Formula, Theory, Spacing [Å]
TiSi-terminated Ti₅Si₃ (101̄1) with a Pd (001) overlayer, r2SCAN+rVV10, 0.95
CaZrO₃ (001) with a Pt (111) overlayer, r2SCAN+rVV10, 2.02
Pb(111) on GaN(10−10) (wurtzite structure), r2SCAN+rVV10, 2.40
Ir(111) on SnO2(100) (rutile structure), r2SCAN+rVV10, 1.83
Ni(111) on C-ended MoC(0001) (tungsten carbide structure), r2SCAN+rVV10, 1.38
Sr-terminated SrHfO₃ (010) with a Zr (0001) overlayer, r2SCAN+rVV10, 2.54
IrSi (011) with a CoAl (110) overlayer, r2SCAN+rVV10, 1.71
CaTiO₃ (100) with a TiN (001) overlayer, r2SCAN+rVV10, 1.83
Rh(111) on Ta-ended TaN(0001) (tungsten carbide structure), r2SCAN+rVV10, 2.26
Rh(001) on ThO2(111) (fluorite structure), r2SCAN+rVV10, 1.76
Pb-terminated PbTiO₃ (100) with a Rh (001) overlayer, r2SCAN+rVV10, 2.23
Ru(0001) on SiO2(111) (α-cristobalite structure), r2SCAN+rVV10, 2.00
Al-terminated LiAlO₂ (101) with an AgMg (110) overlayer, r2SCAN+rVV10, 1.61
ZrSiO₄ (100) with an Os (0001) overlayer, r2SCAN+rVV10, 2.01
NaCl (110) with a Rh (111) overlayer, r2SCAN+rVV10, 2.60
Nb₂O₅ (100) with a Pd (111) overlayer, r2SCAN+rVV10, 2.05
Os(0001) on Ca-ended CaTiO3(010) (orthorhombic perovskite structure), r2SCAN+rVV10, 2.50
WSi₂ (101) with a Re (0001) overlayer, r2SCAN+rVV10, 1.89
YAlO₃ (001) with a Pt (111) overlayer, r2SCAN+rVV10, 1.95
Ni(001) on Ta3N5(011) (pseudobrookite structure), r2SCAN+rVV10, 0.81
GaPO₄ (011̄2) with a Ni (001) overlayer, r2SCAN+rVV10, 1.49
Ta₂O₅ (100) with a TiN (001) overlayer, r2SCAN+rVV10, 2.07
tetragonal zirconia-type ZrO₂ (101) with a Bi (0001) overlayer, r2SCAN+rVV10, 2.53
Re(0001) on Al-ended Ti2AlC(0001) (211 MAX structure), r2SCAN+rVV10, 2.17
MgF₂ (110) with a Ru (0001) overlayer, r2SCAN+rVV10, 2.16
Sn-terminated Ti₂SnC (0001) with a RuAl (110) overlayer, r2SCAN+rVV10, 2.40
Pt3Sn(111) on PtSi(011) (MnP structure), r2SCAN+rVV10, 1.69
AlPO₄ (101̄2) with a Fe (110) overlayer, r2SCAN+rVV10, 1.84
Ta-terminated Ta₂N (101̄1) with a Pd (001) overlayer, r2SCAN+rVV10, 1.34
Y₂SiO₅ (1̄11) with an Ag (111) overlayer, r2SCAN+rVV10, 2.18
baddeleyite-type HfO₂ (001) with a Ca (001) overlayer, r2SCAN+rVV10, 1.34
Pd(111) on ZrO2(−111) (baddeleyite structure), r2SCAN+rVV10, 1.61